Simulation summary

| compound | symmetry | system | method | result |
|---|---|---|---|---|
| AlVO4 | C2/m | - | DFT-PBEsol | cell volume per atom 11 Å3/atom |
| Rb2SeCl4IBr | I4mm | under biaxial strain of +1.2% in the (110) plane | DFT-PBEsol | mean electronic dielectric constant ε∞ 4.190; n_avg (long-wavelength limit, mean over directions) 2.047 |
| Sc6Al2CN | Fm-3m | uniaxially strained by -2.4% along [111] | DFT (r2SCAN) | cell volume per atom 17 Å3/atom |
| LaInCu2O4 | P-3m1 | using the LaYCu2O4 cell parameters | DFT (r2SCAN) | calculated band gap 0.5 eV |
| ScHfZnSn | P4mm | - | DFT-PBEsol | electronic density of states near the Fermi level (within about 0.2 eV) 1.024 states/eV per atom; mean Fermi velocity ⟨vF⟩ 2.510 10⁵ m/s; Hill shear modulus 34.23 GPa; Young's modulus (Voigt–Reuss–Hill average) 91.36 GPa; elastic constant C11 142.8 GPa; elastic constant C12 56.65 GPa |
| antiperovskite Sr3SnO | Pm-3m | +1.2% biaxial strain in the (001) plane | hybrid DFT (HSE06) | energy relative to the unstrained structure 2.704 meV atom⁻¹ |
| Mg2Cd2Zn2TeSe5 | Pm | - | DFT-PBEsol | bulk elastic modulus 50 GPa |
| Zn3CdSe4 | Amm2 | - | DFT-PBEsol | maximum zone-centre vibrational frequency of the computational cell 227.2 cm-1; excess enthalpy over a mechanical mixture of P42/mnm CdSe and P42/mnm ZnSe 13.50 meV atom⁻¹ |
| Zn5Se4Te | I-4m2 | (100) biaxial strain, ε∥ = +2%, ε⊥ = 0 | r²SCAN+D4 | energy relative to the unstrained structure 8.450 meV atom⁻¹; average in-plane stress (σxx + σyy)/2 (tensile > 0) 2.746 GPa |
| SrCo2CuO4 | P4/mmm | - | DFT (r2SCAN) | electronic density of states near the Fermi level (within about 0.4 eV) 0.281 states/eV per atom; spin polarisation in the vicinity of the Fermi level -66.24 %; maximum site-projected spin moment 2.407 μB |
| ZrGeO4 | I41md | - | DFT (LDA) | calculated band gap 2.1 eV |
| HfAuAl | F-43m | under biaxial strain of +0.5% in the (001) plane | DD-r²SCANH | calculated minimum direct energy gap 1.135 eV |